Simulation summary

- Hf$_{0.5}$Zr$_{0.5}$O$_{2}$ (polar orthorhombic, No. 29) doped with Ca and Ta on 6.25% and 12.5% of the cation sites respectively, stress-free, one Hf$_{13}$Zr$_{13}$Ta$_{4}$Ca$_{2}$O$_{64}$ SQS, monodomain, 1 = long axis, 3 = polarization direction with fluorite as the nonpolar reference: HSE06 (remark: not checked against measurements) elastic constant C11 320 GPa, elastic constant C22 387 GPa, elastic constant C33 375 GPa, elastic constant C23 125 GPa, elastic constant C13 89 GPa, elastic constant C12 122 GPa
- tetragonal (P42/nmc) ZrO2 with Ge on 6.25% of the cation sites and Ti on 6.25% of the cation sites, stress-free, one quasi-random Zr28Ge2Ti2O64 cell: r2SCAN+rVV10 (remark: not checked against measurements) shortest edge of the pseudocubic cell 5.046 Å, middle edge of the pseudocubic cell 5.058 Å, longest edge of the pseudocubic cell 5.230 Å
- tantalum mononitride in P-6m2, freestanding 1.3 nm thick membrane with (0001) surface orientation, made, thickness 9 atomic layers, two Ta-terminated surfaces, plus an ordered top-side H adlayer, areal density 6.7 at./nm², T = 300 K, I ∥ [11-20]: r2SCAN (remark: not checked against measurements; a slightly lower magnetic state may exist) ballistic conductance per width (Fermi level shifted by -0.2 eV) 6.92 G₀/nm, ballistic conductance per width (Fermi level shifted by -0.1 eV) 5.92 G₀/nm, ballistic conductance per width (Fermi level shifted by +0.1 eV) 4.15 G₀/nm, ballistic conductance per width (Fermi level shifted by +0.2 eV) 3.93 G₀/nm
- m-hafnium dioxide, Nb$_{\mathrm{Hf}}$–N$_{\mathrm{O}}$, charge -1, spin 1/2, on the O site with 4 Hf at a mean 2.20 Å, about C1 symmetry, nucleus: N with 1 Nb at 2.12 Å and 3 Hf at 2.12 to 2.17 Å, part of the defect, 2.12 Å from the atom with the most spin: DD-PBE0 on HSE06 geometries isotropic ¹⁴N hyperfine coupling a -1.94 MHz, axial ¹⁴N hyperfine coupling b (A∥ = a + 2b) 1.35 MHz, quadrupole coupling eQVzz/h of ¹⁴N -0.82 MHz, net spin on the atom (in its Voronoi cell) 0.019 electrons
- trimolybdenum silicide in Pm-3n, indium diffusion by exchange with a vacancy, occupying the Mo lattice site, associated with a missing Mo atom: PBEsol on r2SCAN geometries (remark: not checked against measurements; an upper bound; activation energies built on it missed their lab check) migration barrier (in all three dimensions) 3.50 eV, top of the highest hop in which the guest moves (above the lowest guest-vacancy pair) 3.11 eV
- δ-Ni$_{2}$Si(100) slab in which one Ni atom 3.8 Å below the Ni-terminated surface is replaced by Pd, c > a > b cell setting: rev-vdW-DF2 (remark: this method missed its lab check on pure metals; the clean slab may be magnetic) substitution energy (Pd taken from solid Pd, Ni returned to ferromagnetic solid Ni) 0.24 eV
- splitting of Si(CH$_{3}$)(OH)$_{2}$–CH$_{3}$ (a cluster mimicking low-k organosilica) at the Si–C bond by HF$_{2}$⁻ under aqueous conditions, associative pathway, 3 additional explicit waters, etchant concentration 1 mol/L: PBE0-D3(BJ)/SMD//B3LYP-D4 (remark: this method missed its lab check; the change with temperature is unreliable) log10 of the Eyring rate per bond in s⁻¹ (80 °C, 1 mol/L of etchant) -12.0
- a-CaMgSi$_{2}$O$_{6}$, reaction Mg-O + NH3 → Mg-NH2 + H-O of one molecule with one Mg-O bond, at one 2.19 Å bond picked as typical, with the attacked Mg bonded to 6 O, and the leaving O to 1 Si, 2 Mg and 1 Ca at angles of 93°, 113° and 138° to the bond: r2SCAN+rVV10 (remark: this method missed its lab check on reaction energies; a learned potential made the glass; other bonds change too; the search is unsure in glasses with a metal) free energy of reaction (each gas at 1 bar, 25 °C) 2.05 eV, free energy of reaction (each gas at 1 bar, 400 °C) 2.70 eV, free energy of reaction (each gas at 1 bar, 900 °C) 3.52 eV
- wurtzite ZnO in P63mc, Tc on Zn's site, net spin 3 μB at charge +2 and 4 μB at charge +1, in a metastable form at charge +2: HISS + one-dimensional multiphonon theory with HSE06 coupling (remark: the carrier changes its orbital on the way; near or past the s-wave limit, so it only shows fast capture; such values missed their lab check badly, and real capture can be far faster) direct multiphonon capture cross-section at 300 K (electron capture at charge +2) 2.9e-13 cm²
- sapphire (aluminium oxide), Ge$_{\mathrm{Al}}$ center, total magnetic moment 0 μB for q = +1 and 1 μB for q = 0: HISS (remark: one charge is never the lowest (negative U)) mass-weighted displacement ΔQ between the charge states (+1/0) 1.93 amu^½ Å, largest displacement of an atom between the charge states (+1/0) 0.18 Å
- pristine GaAs(110), O atom (in CH3O; bonded to C, and to Ga of the surface) of the adsorbed product of the step MeOH → OMe* + H* (MeOH dissociates at a bond to H), at a coverage of 0.74/nm²: r2SCAN+rVV10 (remark: the product may have lower forms) bond length O-C 1.41 Å, bond length O-Ga (to the surface) 1.81 Å, height above the adsorbate-free surface's top heavy atom 1.1 Å
- amorphous ternary oxide containing indium and zinc in a mole ratio of 1 to 5, O atom (bonded to 4 Zn; 2.60 Å from the defect) at interstitial H (charge -1; as H on metal; nearest metals Zn at 1.7 Å, In at 1.9 Å, Zn at 2.7 Å, Zn at 2.8 Å and Zn at 3.0 Å): LAK on r2SCAN geometries (remark: such values missed their lab check; a learned potential made the glass; usually not the lowest form at this charge; includes a lasting rearrangement of the glass) quadrupole coupling C_Q of ¹⁷O -2.65 MHz
- clean InP(110) surface, reaction Zn(C2H5)2(g) → ZnC2H5* + C2H5* (dissociative adsorption; ZnC2H5 goes to the P atom and C2H5 to the In atom) at two bonded surface atoms (bare In and bare P), calculated in a cell of 1.47 square nanometers: r2SCAN+rVV10 (remark: so low a frequency is only rough) lower bound on the transition state's imaginary frequency 74 cm-1
- h-BN in P63/mmc, B on N's site next to Si on B's site, at the measured lattice, charge 0, spin 1/2, about Cs symmetry, nucleus: Si with 2 N at 1.66 Å and 1 B at 1.76 Å, part of the defect, 1.76 Å from the atom with the most spin: DD-PBE0 on HSE06 geometries (remark: the isotropic part lacks core polarization) isotropic ²⁹Si hyperfine coupling a -10.5 MHz, axial ²⁹Si hyperfine coupling b (A∥ = a + 2b) -19.4 MHz
- lone Al adatom at a step of W(110) whose edge runs along a close-packed row: RPBE (remark: the same calculation in r2SCAN+rVV10 missed its lab check on metal adatoms) adsorption energy at the step's foot, from the free atom (negative if bound) -4.275 eV
- reaction Ni(tmeda)Cl2* + O* → Ni(CH3N(CH3)CH2CHN(CH3)CH3)Cl2* + OH* on Ni(111), tmeda: tetramethylethylenediamine: r2SCAN+rVV10//rev-vdW-DF2 (remark: the same calculation in rev-vdW-DF2 missed its lab check; the barrier may be far too high, as the path may not begin at the reactant's lowest pose; only an estimate, as no saddle converged) activation barrier from the separately adsorbed reactants 1.97 eV
- reaction (CH3)2NNH2* → N(CH3)2* + NH2* on Ir(111) precovered with 1.9 (MeCp) per nm², 1.61 nm² of surface per periodic cell: rev-vdW-DF2 (remark: this method missed its lab check on clean surfaces' barriers; any barrier to entering the layer is left out) energy of the transition state relative to the gas-phase reactant -1.07 eV
- Si(100)-2×1 fully covered by H-Si-Si-H dimers, one impact of a neutral 5 eV H atom, incident at 0° to the surface normal, trajectory 1.92 Å and 0.14 Å from two Si atoms at 1.2 Å and 2.5 Å below the top respectively, 0 K slab, depth zero at the host's highest atom and increasing inward: r2SCAN molecular dynamics (remark: one trajectory, not a mean) kinetic energy of the slab (at 76.6 fs) 0.33 eV
- wurtzite gallium(III) nitride, P$_{\mathrm{N}}$–P$_{\mathrm{N}}$, Cs-symmetric defect, net charge 0: PBEsol at r2SCAN's lattice mean distance from P to 4 Ga neighbours (for the defect's P) 2.200 Å
- Cd-doped 4H-SiC (P6₃mc, 3.0×10²¹ cm⁻³, 6.25% of Si sites substituted), neutral impurity under periodic boundary conditions, hexagonal-layer site surrounded by 4 C, site-symmetry group 3m, cell held at the undoped r2SCAN lattice, without spin-orbit coupling: HSE06 on r2SCAN geometries (remark: not checked against measurements; another form is close in energy, and other methods may prefer it) band velocity relative to the undoped band's (corrected for the array's band folding, valence band, at the level that one hole per dopant would reach) 0.73, spectral weight kept by the unfolded band (valence band, at the level that one hole per dopant would reach) 61 %, share of the band on Cd (valence band, at the level that one hole per dopant would reach) 0.9 %, share of the band on the replaced atom before doping (valence band, at the level that one hole per dopant would reach) 1.8 %
- α-cristobalite SiO2(101) with 4.9 single silanols per nm², band of the bend of CH bonded to two C and Ru (mixed with the C-C stretch of CH bonded to two C and Ru; the 4th highest in wavenumber of 8 such; 2 modes per cell) at the reacting site after the step Ru(chd)(CO)3 → Ru(chd)(CO)2* + CO (chd = 1,3-cyclohexadiene), 1.6 nm² cell: PBEsol (remark: such values missed their lab check in r2SCAN+rVV10; the product may have lower forms) harmonic wavenumber (intensity-weighted mean) 1070 cm-1
- 3C-carborundum in F-43m, Mo$_{\mathrm{Si}}$ center, total magnetic moment 1 μB for q = +1 and 2 μB for q = 0: DD-r2SCAN (remark: such values missed their lab check) emission width at 0 K (electron capture at charge +1) 0.40 eV, emission width at 0 K (hole capture at charge 0) 0.40 eV
- amorphous ternary oxide containing indium and gallium in a mole ratio of 1 to 1, In atom (bonded to 6 O; 3.66 Å from the defect) at an O vacancy holding two H (charge 0; as two H on metals; the missing O was bonded to 3 In and 1 Ga; nearest metals In at 1.9 Å, In at 2.1 Å, Ga at 2.4 Å, In at 2.5 Å and In at 3.9 Å): r2SCAN (remark: not checked against measurements; a learned potential made the glass; with the core hole its sign may differ) initial-state In 1s binding-energy shift (relative to its element's mean in the defect-free film) -0.07 eV, initial-state In 1s binding-energy shift (relative to the same atom without the defect) -0.05 eV
- rutile stannic oxide in P4$_{2}$/mnm, Bi$_{\mathrm{Sn}}$ center, total magnetic moment 0 μB for q = +1 and 1 μB for q = 0: HISS (remark: such barriers missed their lab check, and real ones can be far lower) classical capture barrier from the configuration-coordinate curves (hole capture at charge 0) 0.94 eV
- a free-standing (011) film of 8 cation layers cut from monoclinic (P21/c) Hf0.5Zr0.5O2, Hf and Zr in alternate planes, with 3 NH3 taken up on each face per 38 Å² cell: LDA on r2SCAN+rVV10 geometries (remark: not checked against measurements) surface energy (mean of both faces, relative to the crystal and free NH3 at 0 K) -0.01 J/m2, energy relative to the bulk monoclinic (P21/c) phase and free NH3 at 0 K -3.7 meV per cation, energy change from the bare film (per NH3 taken up, negative if favorable) -1.384 eV
- low-density amorphous structure of InGaZnO$_{4}$ at 5.24 grams per cubic centimetre, O atom (bonded to 2 In and 2 Ga; to 2 In and 1 Ga without the defect; 2.93 Å from the defect) at an O vacancy holding two H (charge 0; as two H on metals; the missing O was bonded to 1 In, 1 Ga and 1 Zn; nearest metals Ga at 1.7 Å, Zn at 2.0 Å, In at 2.6 Å, Zn at 3.0 Å and In at 3.6 Å): HSE06 on r2SCAN geometries (remark: such values missed their lab check; a learned potential made the glass; includes a lasting rearrangement of the glass; the sign means little, as η is near 1) quadrupole coupling C_Q of ¹⁷O 2.54 MHz
- Ti2AlN in P63/mmc, O migration by the interstitial mechanism, in the fastest direction, within the (001) plane, under 1 bar each of H2O and H2, as if the solution stayed dilute and no compound formed: r2SCAN + harmonic transition-state theory (remark: not checked against measurements; one saddle of the network is mostly a move of host atoms, with an assumed prefactor; beyond the dilute limit, so only a formal value) log10 of the permeability in atoms/(m s) (100 °C) 17.5, log10 of the permeability in atoms/(m s) (400 °C) 18.8, log10 of the permeability in atoms/(m s) (800 °C) 19.5
- 2H-molybdenum(IV) sulfide, H$_{\mathrm{i}}$–Ti$_{\mathrm{Mo}}$, 2H polytype, at the measured lattice, charge -1, atom: S with 1 H at 1.36 Å, 2 Mo at 2.38 Å and 1 Ti at 2.39 Å, 1.4 Å from the defect: HSE06 ΔSCF on r2SCAN geometries (remark: such values missed their lab check, which had only other elements) core-level S 2p binding-energy shift (relative to the perfect crystal) 0.97 eV
- monoclinic zirconium oxide, F$_{\mathrm{O}}$–Ca$_{\mathrm{Zr}}$, charge 0, spin 1/2, on the O site with 3 Zr at a mean 2.09 Å, about C1 symmetry, nucleus: Zr with 7 O at 2.05 to 2.27 Å, 3.24 Å from the atom with the most spin: HSE06 (remark: this charge is never the stable one; the isotropic part is numerically unsure by about 3 MHz; the isotropic part lacks core polarization) isotropic ⁹¹Zr hyperfine coupling a 3.58 MHz
- monoclinic ZrO$_{2}$(010) sandwiched between TiN(001) electrodes with an excess of 5.5 O atoms/nm², added O atom (bonded to 5 Ti at 2.07 to 2.31 Å; in the electrode's outer plane) at O on N's site (in the electrode's outer plane) in a stack: r2SCAN ΔSCF (remark: atoms' shifts narrowly missed their lab check; one small model of the interface; the oxide's binding energies are probably too high) core-level O 1s binding energy (from the Fermi level, calibrated to one measured line) 530.53 eV
- Al(dmap)Cl adsorbed on Al-terminated Ni2Al3(10-11), dmap: 1-dimethylamino-2-propoxide: rev-vdW-DF2 longest C-N bond length within the adsorbate 1.49 Å, Al-Cl bond length within the adsorbate 2.20 Å
- chd adsorbed on Mo(110) precovered with 2.3 (EtCp) per nm², 1.75 nm² cell, chd: 1,3-cyclohexadiene: optB88-vdW//rev-vdW-DF2 (remark: the same calculation in rev-vdW-DF2 missed its lab check on clean surfaces) adsorption energy (negative if bound) -0.94 eV